First-principles data

Calculations on In1 Sr1 Y1 [P4/nmm] with r2SCAN meta-GGA yield an imaginary part of the interband dielectric function at 0.5 eV of 19, an imaginary part of the interband dielectric function at 0.75 eV of 17, an imaginary part of the interband dielectric function at 1 eV of 27, an imaginary part of the interband dielectric function at 1.25 eV of 18, an imaginary part of the interband dielectric function at 1.5 eV of 13 and an imaginary part of the interband dielectric function at 2 eV of 11.

With r2SCAN meta-GGA, we obtain for Al2 Pd5 Si1 [Pbam] an imaginary part of the interband dielectric function at 3 eV of 8.6 and an imaginary part of the interband dielectric function at 5 eV of 6.4.

Calculations on Fe2 Zn3 [I4/mmm] with r2SCAN meta-GGA yield an imaginary part of the interband dielectric function at 3 eV of 13 and an imaginary part of the interband dielectric function at 5 eV of 9.0.

With r2SCAN meta-GGA, we obtain for Rh1 Ru1 Ti2 [Fm-3m] an imaginary part of the interband dielectric function at 3 eV of 34 and an imaginary part of the interband dielectric function at 5 eV of 15.

With r2SCAN meta-GGA, we obtain for Pd9 Sn1 Ti2 [P4/mmm] an imaginary part of the interband dielectric function at 3 eV of 21 and an imaginary part of the interband dielectric function at 5 eV of 6.3.

Calculations on W2CuAl5 [P4/mmm] with r2SCAN meta-GGA yield an imaginary part of the interband dielectric function at 3 eV of 26 and an imaginary part of the interband dielectric function at 5 eV of 18.

With r2SCAN meta-GGA, we obtain for Ca2 Rh2 Si1 [C2/c] an imaginary part of the interband dielectric function at 3 eV of 10 and an imaginary part of the interband dielectric function at 5 eV of 5.1.

Calculations on HfZrS [C2/m] with r2SCAN meta-GGA yield an imaginary part of the interband dielectric function at 3 eV of 15 and an imaginary part of the interband dielectric function at 5 eV of 8.2.

With r2SCAN meta-GGA, we obtain for Ba2 P1 Pd6 Sn1 [R-3m] an imaginary part of the interband dielectric function at 0.5 eV of 34, an imaginary part of the interband dielectric function at 0.75 eV of 38, an imaginary part of the interband dielectric function at 1 eV of 22, an imaginary part of the interband dielectric function at 1.25 eV of 14, an imaginary part of the interband dielectric function at 1.5 eV of 15 and an imaginary part of the interband dielectric function at 2 eV of 16.

Calculations on Zr4ZnAlN2 [P-6m2] with r2SCAN meta-GGA yield an imaginary part of the interband dielectric function at 3 eV of 13 and an imaginary part of the interband dielectric function at 5 eV of 6.8.

Calculations on UNi2Ru [P4/mmm] with r2SCAN meta-GGA yield an imaginary part of the interband dielectric function at 0.5 eV of 37, an imaginary part of the interband dielectric function at 0.75 eV of 35, an imaginary part of the interband dielectric function at 1 eV of 37, an imaginary part of the interband dielectric function at 1.25 eV of 39, an imaginary part of the interband dielectric function at 1.5 eV of 31 and an imaginary part of the interband dielectric function at 2 eV of 27.

With r2SCAN+rVV10, we obtain for Se4 Ta1 W1 [P-6m2] an imaginary part of the interband dielectric function at 3 eV of 14 and an imaginary part of the interband dielectric function at 5 eV of 12.

Calculations on B24 La1 Sr3 [Cmmm] with r2SCAN meta-GGA yield an imaginary part of the interband dielectric function at 0.5 eV of 10, an imaginary part of the interband dielectric function at 0.75 eV of 1.9, an imaginary part of the interband dielectric function at 1 eV of 0.58, an imaginary part of the interband dielectric function at 1.25 eV of 0.25, an imaginary part of the interband dielectric function at 1.5 eV of 0.18 and an imaginary part of the interband dielectric function at 2 eV of 0.61.

With r2SCAN meta-GGA, we obtain for Sc2Se [P63/mmc] an imaginary part of the interband dielectric function at 3 eV of 7.7 and an imaginary part of the interband dielectric function at 5 eV of 7.7.

Calculations on Ag4 Ga1 Sc5 [P4/mmm] with r2SCAN meta-GGA yield an imaginary part of the interband dielectric function at 0.5 eV of 76, an imaginary part of the interband dielectric function at 0.75 eV of 21, an imaginary part of the interband dielectric function at 1 eV of 16, an imaginary part of the interband dielectric function at 1.25 eV of 15, an imaginary part of the interband dielectric function at 1.5 eV of 14 and an imaginary part of the interband dielectric function at 2 eV of 9.7.

With r2SCAN meta-GGA, we obtain for Ba2 Ga1 Zn3 [Cm] an imaginary part of the interband dielectric function at 3 eV of 11 and an imaginary part of the interband dielectric function at 5 eV of 4.3.

Calculations on Ag2 Ba1 P2 [I4/mmm] with r2SCAN meta-GGA yield an imaginary part of the interband dielectric function at 0.5 eV of 12, an imaginary part of the interband dielectric function at 0.75 eV of 10, an imaginary part of the interband dielectric function at 1 eV of 8.9, an imaginary part of the interband dielectric function at 1.25 eV of 8.5, an imaginary part of the interband dielectric function at 1.5 eV of 11 and an imaginary part of the interband dielectric function at 2 eV of 12.

With r2SCAN meta-GGA, we obtain for Ca2 P3 Pd7 Zn1 [I-4m2] an imaginary part of the interband dielectric function at 3 eV of 9.9 and an imaginary part of the interband dielectric function at 5 eV of 5.0.

Calculations on Fe2Rh5Cu [I4/mmm] with r2SCAN meta-GGA yield an imaginary part of the interband dielectric function at 3 eV of 15 and an imaginary part of the interband dielectric function at 5 eV of 5.5.

With r2SCAN meta-GGA, we obtain for Ca3Pt3Si [C2/m] an imaginary part of the interband dielectric function at 0.5 eV of 54, an imaginary part of the interband dielectric function at 0.75 eV of 43, an imaginary part of the interband dielectric function at 1 eV of 32, an imaginary part of the interband dielectric function at 1.25 eV of 21, an imaginary part of the interband dielectric function at 1.5 eV of 19 and an imaginary part of the interband dielectric function at 2 eV of 13.

With r2SCAN meta-GGA, we obtain for Au1 Ta1 Zn1 [P4/nmm] an imaginary part of the interband dielectric function at 3 eV of 16 and an imaginary part of the interband dielectric function at 5 eV of 8.7.

Calculations on Mo3 Ta2 Ti3 [Immm] with r2SCAN meta-GGA yield an imaginary part of the interband dielectric function at 3 eV of 17 and an imaginary part of the interband dielectric function at 5 eV of 17.

Calculations on Sc4Mg [I4/m] with r2SCAN meta-GGA yield an imaginary part of the interband dielectric function at 3 eV of 8.9 and an imaginary part of the interband dielectric function at 5 eV of 3.4.

With r2SCAN meta-GGA, we obtain for Hg1 Tb1 [Pm-3m] an imaginary part of the interband dielectric function at 3 eV of 13 and an imaginary part of the interband dielectric function at 5 eV of 6.0.